glassy hafnium aluminum oxynitride (Al/(Hf+Al) = 0.22, N/(N+O) = 0.5); r2SCAN (remark: a learned potential made the glass); static dielectric constant 24.1
glassy S0.5Te0.31Ge0.14Sb0.05; r2SCAN with HSE06's shift (remark: a learned potential made the glass; this method failed a lab check: Tauc gap, between like materials); computed Tauc gap 1.15 eV
glassy Zn0.41Ge0.3W0.18In0.11O1.72; r2SCAN with HSE06's shift (remark: a learned potential made the glass); computed Tauc gap 3.91 eV; refractive index at 633 nm 1.911
amorphous Al56Y24Si20 oxide; r2SCAN+rVV10 (remark: a learned potential made the glass); density 3.567 g/cm³; Young's modulus 122 GPa; mean coordination of the cations 4.90; mean bond length 1.944 Å; formation energy -3.33 eV/atom
non-crystalline Co0.58Fe0.25Hf0.17; r2SCAN (remark: a learned potential made the glass); density 10.14 g/cm³; mean coordination 12.5; mean bond length 2.632 Å; formation energy -0.0404 eV/atom
amorphous H44C36O10Si10 at 2.088 g/cm³; r2SCAN with HSE06's shift (remark: a learned potential made the glass; this method failed a lab check: refractive index); refractive index at 633 nm 1.882
glassy Ge0.47Se0.3Si0.23; r2SCAN with HSE06's shift (remark: a learned potential made the glass); refractive index at 1550 nm 3.653
glassy Si0.68B0.32O1.84; r2SCAN (remark: a learned potential made the glass); static dielectric constant 3.59
(SiO₂)₀.₇₅(Ta₂O₅)₀.₁₃₆(HfO₂)₀.₀₅₇(ZrO₂)₀.₀₅₇ glass; r2SCAN with HSE06's shift (remark: a learned potential made the glass); computed Tauc gap 5.27 eV; refractive index at 633 nm 1.667
non-crystalline Zr0.73Si0.27; r2SCAN (remark: a learned potential made the glass); density 5.981 g/cm³; mean coordination 12.0; mean bond length 3.098 Å; formation energy -0.440 eV/atom
glassy S0.73Si0.2Ge0.07; HSE06 (remark: a learned potential made the glass); computed gap without tail states 3.67 eV
glassy Se0.55Ga0.3Ge0.15; r2SCAN+rVV10 (remark: a learned potential made the glass); density 4.783 g/cm³; Young's modulus 35.4 GPa; mean coordination 3.18; mean bond length 2.480 Å; formation energy -0.452 eV/atom